Calculated properties

crystal; space group; functional; permittivity at 633 nm (ε1); permittivity at 633 nm (ε2)
iron cobalt copper nitride FeCo2CuN; P4/mmm; r²SCAN; 5.2; 16
scandium rhodium boride ScRhB4; Cmmm; r²SCAN; 13; 15
Pt15ZnSn4 intermetallic; P4/mmm; r²SCAN; 11; 41
NbCoRuIn intermetallic; F-43m; r²SCAN; 22; 20
ScPd4Sn intermetallic; C2/m; r²SCAN; 0.10; 14
Sc4SiAsSe2; P2/m; r²SCAN; 6.4; 13
W2Rh intermetallic; I4/mmm; r²SCAN; -0.48; 34
calcium ruthenium gold nitride Ca2RuAuN; P4/mmm; r²SCAN; -6.2; 10
GeAs; R3m; r²SCAN+rVV10; 18; 1.6
Sr3Ir2Ga4 intermetallic; C2/m; r²SCAN; -0.04; 18
strontium platinum arsenide Sr2Pt8As; Amm2; r²SCAN; -8.1; 24
Au2Zn2Al; Cmc21; r²SCAN; -11; 19
SrCaPdZn intermetallic; R3m; r²SCAN+rVV10; -9.7; 6.1
Ca4RhPd2 intermetallic; R-3m; r²SCAN; -9.2; 13
Chevrel phase CdMo6Se8; -; r²SCAN; 16; 12
Ir2CrAl; P4/mmm; r²SCAN; 4.4; 24
Mg8RuSn2 intermetallic; Immm; r²SCAN; 9.7; 35
YV2Co2 intermetallic; I4/mmm; r²SCAN; 4.1; 23
ScCuAl intermetallic; Imma; r²SCAN; -7.1; 13
ScZr2Al2 intermetallic; P4/mbm; r²SCAN; 0.72; 12
La3Ir2Zn3; Cmcm; r²SCAN; 0.21; 20
Co3NiAlGe3; R3; r²SCAN; 8.6; 25
YZnGe; P-6m2; r²SCAN; 7.0; 19
YRh3Zn2 intermetallic; P6/mmm; r²SCAN; -12; 17
lanthanum nickel platinum nitride La2NiPtN; P4/mmm; r²SCAN; 0.64; 16
Ca3MgAl8 intermetallic; R3m; r²SCAN; -8.2; 18
YMo2Ga2; I4/mmm; r²SCAN; 9.0; 27
SrAg2Ga2 intermetallic; P4/nmm; r²SCAN; -16; 12
HgBiSb; C2/m; r²SCAN+rVV10; -31; 9.7
ZrRhPtIn intermetallic; I-4m2; r²SCAN; 13; 26
zirconium aluminum nitride Zr2AlN; P63/mmc; r²SCAN; 6.2; 17
AcTcPO; P4/nmm; r²SCAN; 2.3; 6.3